First-principles data

crystal  space group  functional  excess of the least direct gap over the band gap by DD-r2SCANH [eV]
tetragonal Ba6Sr20MgO26  I4mm  DD-r2SCANH with spin-orbit coupling  0.04